tetragonal BaSr2Ti3O9 (space group P4/mmm, No. 123), +3% [110] uniaxial strain, lateral dimensions fixed; LAK; conduction-band effective mass: 0.65 m_e
rhombohedral ordered Mg0.5Cd0.5SnO3 (space group R3, No. 146), external pressure of 16 GPa; MS2; conduction-band effective mass: 0.25 m_e
monoclinic ordered Mg0.375Zn0.625O (space group Cm, No. 8), under uniaxial strain of -1% in the [100] direction; PBEsol; conduction-band effective mass: 0.22 m_e
tetragonal SrPbTi2O6 (space group P4/mmm, No. 123); WC (remark: doubtful); conduction-band effective mass: 0.61 m_e
orthorhombic KLaTi2O6 (space group Pmm2, No. 25), [001], [010] shear strain component = +1.8%; PBEsol (remark: doubtful); conduction-band effective mass: 0.60 m_e
LaSc5Al2O12 (space group Cm), on the lattice of LaY5Al2O12; PBE (remark: doubtful); conduction-band effective mass: 7.07 m_e
trigonal Mg2CdZn3Se6 (space group P3m1, No. 156), (11-20) biaxial strain, ε = +1%; WC; conduction-band effective mass: 0.11 m_e
tetragonal Sr2TiSnO6 (space group P4/mmm, No. 123); mBJ (remark: doubtful); conduction-band effective mass: 0.89 m_e